Simulation summary

With r2SCAN+D4, we obtain for a neutral cadmium-on-zinc antisite defect (site 1 of 2) in CdZn2Te3 (space group P3m1) (24-atom cell) a calculated widest gap near the Fermi level of 1.420 eV and a calculated gap between filled and empty levels of 1.420 eV.
With r2SCAN, we obtain for Se substituting for B in NaPt3B (space group P6/mmm) (16.7% Se) a density of states within about 0.4 eV of the Fermi level of 0.283 states/eV per atom.
With PBE, we obtain for the (001) surface plane of MnP-type PtSi (11.9 Å film) a work function of 4.64 eV. Measurements on PtSi (Pnma) find a work function of 5.4 eV (300 K).
With PBEsol, we obtain for the (110) surface plane of YSc4N5 (space group I4/m) (15.3 Å film) a mean distance to the nearest neighbour of 2.150 Å, a distance between the film's outermost nuclei of 14.15 Å and a shortest distance between two atoms of 1.978 Å.
Calculations on the (111) surface plane of cubic Ag2O (space group Pn-3m) (5.4 Å film) with WC yield an electron affinity of 4.62 eV.
With PBE+D3(BJ), we obtain for tin replacing gallium (site 1 of 5) in Ga5AlP5As (space group Pm) (1 in 10) (remark: doubtful: it includes the strain energy of another functional's geometry) a substitution energy of 1.83 eV.
With optB88-vdW, we obtain for an isolated sheet of Mo2ReS5Se (space group Cm) (1 layer) (remark: doubtful: it includes the strain energy of another functional's geometry) a formation energy of -0.74 eV per atom.
With PET-OMAD-S (machine-learned potential), we obtain for SnSi2Ge3 (space group I-4m2) a shear modulus (Hill average) of 31.40 GPa, a Young's modulus (Hill average) of 80.98 GPa, an elastic constant C11 of 114.3 GPa, an elastic constant C12 of 30.54 GPa, an elastic constant C13 of 48.03 GPa and an elastic constant C33 of 94.99 GPa.
Calculations on the (0001) surface of Zr3C2 (space group R-3c) (8.0 Å film) with PBEsol yield a surface energy of 1.20 J/m².
With LDA, we obtain for BaSrCuO2Br (space group R3m) a calculated smallest direct gap of 2.405 eV.
Calculations on a neutral N vacancy in TaNbCN (space group P3m1) (36-atom cell, from the pure elements) with PBE (remark: doubtful: it includes the strain energy of another functional's geometry) yield a formation energy of 3.30 eV.
With PBEsol, we obtain for the (100) surface plane of IrCoSi2 (space group P21) (9.1 Å film) a surface energy of 2.54 J/m².